Calculated properties

Si(100)-(2×1):H surface (one H per dimer atom) after substitution of F for H at 0.8 sites/nm², recoil ejection of F from the surface, kick along the outward normal to the F atom, which has 1 F-Si bond to the surface and is outermost, 1.18 nm² cell at 0 K, one trajectory after a recoil of 6.766 eV by r²SCAN molecular dynamics => normal translational energy En of F at time 6.78 fs 5.22 eV, normal translational energy En of F at time 14.87 fs 3.39 eV, normal translational energy En of F at time 23.87 fs 2.20 eV, normal translational energy En of F at time 35.87 fs 1.43 eV, normal translational energy En of F at time 49.37 fs 1.04 eV, normal translational energy En of F at time 65.87 fs 0.85 eV